Formula, Case, Theory, Remark, Result
Cl + Sc system (two neutral atoms in free space), "lowest-energy state found, with respect to the isolated atoms", scalar-relativistic CCSD(T), not checked against measurements, interaction energy (1 Å apart) 79.70 eV; interaction energy (1.1 Å apart) 53.14 eV; interaction energy (1.2 Å apart) 35.64 eV; interaction energy (1.3 Å apart) 22.79 eV; interaction energy (1.4 Å apart) 13.91 eV; interaction energy (1.5 Å apart) 7.662 eV
S + Ar system (two neutral atoms in free space), "lowest-energy state found, with respect to the isolated atoms", scalar-relativistic MP2, not checked against measurements, interaction energy (0.3 Å apart) 2559.1 eV; interaction energy (0.35 Å apart) 1819.8 eV; interaction energy (0.4 Å apart) 1289.7 eV; interaction energy (0.45 Å apart) 939.0 eV; interaction energy (0.5 Å apart) 704.2 eV; interaction energy (0.6 Å apart) 428.2 eV
Li + Ni system (two neutral atoms in free space), "lowest-energy state found, with respect to the isolated atoms", scalar-relativistic Hartree-Fock, not checked against measurements, interaction energy (0.07 Å apart) 10362.0 eV; interaction energy (0.1 Å apart) 6081.2 eV; interaction energy (0.125 Å apart) 4257.0 eV; interaction energy (0.15 Å apart) 3120.4 eV; interaction energy (0.2 Å apart) 1805.4 eV; interaction energy (0.25 Å apart) 1108.9 eV
K + Rb system (two neutral atoms in free space), "lowest-energy state found, with respect to the isolated atoms", scalar-relativistic Hartree-Fock, not checked against measurements, interaction energy (0.6 Å apart) 757.5 eV; interaction energy (0.7 Å apart) 481.0 eV; interaction energy (0.8 Å apart) 321.7 eV; interaction energy (0.9 Å apart) 218.7 eV; interaction energy (1 Å apart) 148.9 eV; interaction energy (1.1 Å apart) 104.8 eV
an isolated pair of neutral Si and Sb atoms, "lowest electronic state found, relative to the separate atoms", scalar-relativistic Hartree-Fock, not checked against measurements, interaction energy (2.2 Å apart) -0.388 eV
an isolated pair of neutral B and Sr atoms, "lowest electronic state found, relative to the separate atoms", scalar-relativistic Hartree-Fock, not checked against measurements, interaction energy (0.4 Å apart) 831.9 eV; interaction energy (0.45 Å apart) 605.6 eV; interaction energy (0.5 Å apart) 451.9 eV; interaction energy (0.6 Å apart) 269.4 eV; interaction energy (0.7 Å apart) 171.2 eV; interaction energy (0.8 Å apart) 110.7 eV
Be + Fe system (two neutral atoms in free space), "lowest-energy state found, with respect to the isolated atoms", scalar-relativistic LDA, not checked against measurements, interaction energy (0.35 Å apart) 613.8 eV; interaction energy (0.4 Å apart) 433.8 eV; interaction energy (0.45 Å apart) 316.7 eV; interaction energy (0.5 Å apart) 235.9 eV; interaction energy (0.6 Å apart) 132.8 eV; interaction energy (0.7 Å apart) 73.96 eV
Ca + Nb system (two neutral atoms in free space), "lowest-energy state found, with respect to the isolated atoms", scalar-relativistic LDA, not checked against measurements, interaction energy (0.6 Å apart) 835.0 eV; interaction energy (0.7 Å apart) 507.3 eV; interaction energy (0.8 Å apart) 311.1 eV; interaction energy (0.9 Å apart) 190.5 eV; interaction energy (1 Å apart) 120.9 eV; interaction energy (1.1 Å apart) 77.91 eV
Na + Xe system (two neutral atoms in free space), "lowest-energy state found, with respect to the isolated atoms", scalar-relativistic PBE0, not checked against measurements, interaction energy (0.6 Å apart) 675.0 eV; interaction energy (0.7 Å apart) 422.3 eV; interaction energy (0.8 Å apart) 263.3 eV; interaction energy (0.9 Å apart) 165.7 eV; interaction energy (1 Å apart) 107.6 eV; interaction energy (1.1 Å apart) 72.71 eV
Nb + La system (two neutral atoms in free space), "lowest-energy state found, with respect to the isolated atoms", scalar-relativistic CCSD(T), not checked against measurements, interaction energy (0.8 Å apart) 638.7 eV; interaction energy (0.9 Å apart) 406.1 eV; interaction energy (1 Å apart) 264.8 eV; interaction energy (1.1 Å apart) 171.9 eV; interaction energy (1.2 Å apart) 112.7 eV; interaction energy (1.3 Å apart) 73.21 eV
pair of neutral Si atoms in vacuum, "lowest-energy state found, with respect to the isolated atoms", scalar-relativistic PBE0, not checked against measurements, interaction energy (0.125 Å apart) 10026.5 eV; interaction energy (0.15 Å apart) 7375.5 eV; interaction energy (0.2 Å apart) 4318.3 eV; interaction energy (0.25 Å apart) 2713.3 eV; interaction energy (0.3 Å apart) 1812.8 eV; interaction energy (0.35 Å apart) 1281.9 eV
an isolated pair of neutral Ca and La atoms, "lowest electronic state found, relative to the separate atoms", scalar-relativistic LDA, not checked against measurements, interaction energy (0.6 Å apart) 1030.7 eV; interaction energy (0.7 Å apart) 610.5 eV; interaction energy (0.8 Å apart) 386.7 eV; interaction energy (0.9 Å apart) 256.7 eV; interaction energy (1 Å apart) 172.3 eV; interaction energy (1.1 Å apart) 114.1 eV
Sr + Ba system (two neutral atoms in free space), "lowest-energy state found, with respect to the isolated atoms", scalar-relativistic PBE0, not checked against measurements, interaction energy (1.4 Å apart) 68.28 eV; interaction energy (1.5 Å apart) 48.93 eV; interaction energy (1.6 Å apart) 35.50 eV; interaction energy (1.8 Å apart) 18.78 eV; interaction energy (2 Å apart) 9.969 eV; interaction energy (2.2 Å apart) 5.385 eV
He + Sb system (two neutral atoms in free space), "lowest-energy state found, with respect to the isolated atoms", scalar-relativistic ωB97M-V, not checked against measurements, interaction energy (0.1 Å apart) 6847.8 eV; interaction energy (0.125 Å apart) 4729.6 eV; interaction energy (0.15 Å apart) 3449.8 eV; interaction energy (0.2 Å apart) 2057.9 eV; interaction energy (0.25 Å apart) 1331.9 eV; interaction energy (0.3 Å apart) 892.7 eV
Ne + Tl system (two neutral atoms in free space), "lowest-energy state found, with respect to the isolated atoms", scalar-relativistic Hartree-Fock, "not checked against measurements; lacks spin-orbit coupling, which matters here", interaction energy (1.5 Å apart) 12.90 eV; interaction energy (1.6 Å apart) 8.680 eV; interaction energy (1.8 Å apart) 4.094 eV; interaction energy (2 Å apart) 2.025 eV; interaction energy (2.2 Å apart) 1.037 eV; interaction energy (2.4 Å apart) 0.542 eV
Li + B system (two neutral atoms in free space), "lowest-energy state found, with respect to the isolated atoms", scalar-relativistic PBE0, not checked against measurements, interaction energy (0.6 Å apart) 35.49 eV; interaction energy (0.7 Å apart) 22.93 eV; interaction energy (0.8 Å apart) 15.76 eV; interaction energy (0.9 Å apart) 11.18 eV; interaction energy (1 Å apart) 7.903 eV; interaction energy (1.1 Å apart) 5.406 eV
N + V system (two neutral atoms in free space), "lowest-energy state found, with respect to the isolated atoms", scalar-relativistic r²SCAN, not checked against measurements, interaction energy (0.1 Å apart) 11619.9 eV; interaction energy (0.125 Å apart) 8128.2 eV; interaction energy (0.15 Å apart) 5956.5 eV; interaction energy (0.2 Å apart) 3453.7 eV; interaction energy (0.25 Å apart) 2144.9 eV; interaction energy (0.3 Å apart) 1413.3 eV
Ar + Ag system (two neutral atoms in free space), "lowest-energy state found, with respect to the isolated atoms", scalar-relativistic LDA, not checked against measurements, interaction energy (0.6 Å apart) 880.5 eV; interaction energy (0.7 Å apart) 524.9 eV; interaction energy (0.8 Å apart) 310.0 eV; interaction energy (0.9 Å apart) 188.5 eV; interaction energy (1 Å apart) 119.0 eV; interaction energy (1.1 Å apart) 77.30 eV
Y + Tc system (two neutral atoms in free space), "lowest-energy state found, with respect to the isolated atoms", scalar-relativistic ωB97M-V, not checked against measurements, interaction energy (0.7 Å apart) 821.7 eV; interaction energy (0.8 Å apart) 504.0 eV; interaction energy (0.9 Å apart) 306.3 eV; interaction energy (1 Å apart) 184.9 eV; interaction energy (1.1 Å apart) 111.9 eV; interaction energy (1.2 Å apart) 67.57 eV
Ge + Cs system (two neutral atoms in free space), "lowest-energy state found, with respect to the isolated atoms", scalar-relativistic ωB97M-V, not checked against measurements, interaction energy (0.7 Å apart) 846.2 eV; interaction energy (0.8 Å apart) 514.4 eV; interaction energy (0.9 Å apart) 318.6 eV; interaction energy (1 Å apart) 205.0 eV; interaction energy (1.1 Å apart) 136.8 eV; interaction energy (1.2 Å apart) 93.51 eV
an isolated pair of neutral Cu and Xe atoms, "lowest electronic state found, relative to the separate atoms", scalar-relativistic PBE0, not checked against measurements, interaction energy (0.3 Å apart) 9457.8 eV; interaction energy (0.35 Å apart) 6359.4 eV; interaction energy (0.4 Å apart) 4474.6 eV; interaction energy (0.45 Å apart) 3166.0 eV; interaction energy (0.5 Å apart) 2260.3 eV; interaction energy (0.6 Å apart) 1239.9 eV
Ga + Ta system (two neutral atoms in free space), "lowest-energy state found, with respect to the isolated atoms", scalar-relativistic LDA, not checked against measurements, interaction energy (0.35 Å apart) 7898.7 eV; interaction energy (0.4 Å apart) 5326.1 eV; interaction energy (0.45 Å apart) 3724.8 eV; interaction energy (0.5 Å apart) 2674.1 eV; interaction energy (0.6 Å apart) 1423.3 eV; interaction energy (0.7 Å apart) 774.1 eV
Rb + Ba system (two neutral atoms in free space), "lowest-energy state found, with respect to the isolated atoms", scalar-relativistic MP2, not checked against measurements, interaction energy (1.6 Å apart) 37.69 eV; interaction energy (1.8 Å apart) 20.61 eV; interaction energy (2 Å apart) 11.71 eV; interaction energy (2.2 Å apart) 6.725 eV; interaction energy (2.4 Å apart) 4.200 eV; interaction energy (2.6 Å apart) 2.866 eV
Ca + W system (two neutral atoms in free space), "lowest-energy state found, with respect to the isolated atoms", scalar-relativistic CCSD(T), not checked against measurements, interaction energy (0.45 Å apart) 2704.7 eV; interaction energy (0.5 Å apart) 1937.6 eV; interaction energy (0.6 Å apart) 1066.6 eV; interaction energy (0.7 Å apart) 622.0 eV; interaction energy (0.8 Å apart) 370.4 eV; interaction energy (0.9 Å apart) 226.2 eV